Computed values

Task: estimate the HSEsol result for Sc8Se7N (Fmmm, orthorhombic) (dopants on nearby sites) (remark: doubtful: it includes the strain energy of another functional's geometry).
Answer: energy change ΔE on forming the pair from isolated defects -0.008 eV

Q: What does DFT-PBEsol give for Nb24Te7Br (Pmmm, orthorhombic) (middle impurity pair) (remark: doubtful)?
A: The energy change ΔE on forming the pair from isolated defects is -0.007 eV.

Q: What does r2SCAN+SOC give for Zr2Sc16As6P9S3 (P1, triclinic) (dopants on nearby sites) (remark: doubtful: it includes the strain energy of another functional's geometry)?
A: The energy change ΔE on forming the pair from isolated defects is -0.232 eV.

Q: What does DFT (LDA) give for K8Au2TeCl5 (Fmm2, orthorhombic) (dopants on nearby sites) (remark: doubtful: it includes the strain energy of another functional's geometry)?
A: The energy change ΔE on forming the pair from isolated defects is -2.088 eV.

Q: What does rev-vdW-DF2 give for Na2ZrGe2SO6 (P1, triclinic) (pair in the far arrangement) (remark: doubtful: it includes the strain energy of another functional's geometry)?
A: The energy change ΔE on forming the pair from isolated defects is 0.574 eV.

Q: What does DFT-r2SCAN give for Mg2Ac4Ni2O11N (Pm, monoclinic) (pair in the far arrangement) (remark: doubtful: the reference from which the result counts may be unsound)?
A: The energy change ΔE on forming the pair from isolated defects is -0.402 eV.

Q: What does PET-OMat-S+D3(BJ) (machine-learned potential) give for GaAl3B4CN7 (P1, triclinic) (middle impurity pair) (remark: doubtful: the cells may differ in a second way, such as a distortion that only some of them made, so their differences needn't come from the stated change)?
A: The energy change ΔE on forming the pair from isolated defects is -3.743 eV.

Task: estimate the DFT-r2SCAN result for Ag4In2B2PSe7 (P1, triclinic) (dopants on nearby sites).
Answer: energy change ΔE on forming the pair from isolated defects 0.013 eV

Q: What does DFT-r2SCAN give for In8PCAs6 (Amm2) (far pair) (remark: doubtful: the reference from which the result counts may be unsound)?
A: The energy change ΔE on forming the pair from isolated defects is -0.010 eV.

Q: What does DFT-r2SCAN give for Hf2Zr4Nb2CN7 (C2/m, monoclinic) (dopants on nearby sites) (remark: doubtful)?
A: The energy change ΔE on forming the pair from isolated defects is 0.100 eV.

Task: estimate the DFT-PBEsol result for Ta4Nb2Si2C7P (Cm, monoclinic) (middle impurity pair) (remark: doubtful: the cells may differ in a second way, such as a distortion that only some of them made, so their differences needn't come from the stated change).
Answer: energy change ΔE on forming the pair from isolated defects -2.583 eV

Q: What does DFT-HSE06 give for Y9AgPd5Cu3 (Cm, monoclinic) (pair in the far arrangement) (remark: doubtful: it includes the strain energy of another functional's geometry)?
A: The energy change ΔE on forming the pair from isolated defects is 0.023 eV.

Q: What does DFT-HSE06 give for Ru2Al11Pb (P1) (far pair) (remark: doubtful: it includes the strain energy of another functional's geometry)?
A: The energy change ΔE on forming the pair from isolated defects is -0.204 eV.

Q: What does HSEsol give for HfNb5Mn4Ru2 (Imm2) (middle pair) (remark: doubtful: it includes the strain energy of another functional's geometry)?
A: The energy change ΔE on forming the pair from isolated defects is -0.214 eV.

Q: What does MACE-MPA-0 (machine-learned potential) give for Zr4Ti7VMo4 (I4mm, tetragonal) (dopants on nearby sites) (remark: doubtful)?
A: The energy change ΔE on forming the pair from isolated defects is 0.001 eV.

Task: estimate the GAM result for Ag4Cd2Sn2Te7Se (P1, triclinic) (dopants on nearby sites) (remark: doubtful: it includes the strain energy of another functional's geometry).
Answer: energy change ΔE on forming the pair from isolated defects -0.013 eV